Al2CoRh (P4/mmm), (110)-oriented surface, 6.2 Å film
functional: PBE
mean distance to the nearest neighbour: 2.488 Å
distance between the film's outermost nuclei: 4.250 Å
shortest distance between two atoms: 2.417 Å